Calculated properties

According to PBEsol, a (010) slab of InAl₅P₆ (Cm, monoclinic) (t_film = 5.9 Å) has an ionization energy of 5.65 eV. According to PBEsol, the (11-20) surface of akimotoite (MgSiO3) (R-3) (9.4 Å film) has an ionization energy of 6.72 eV.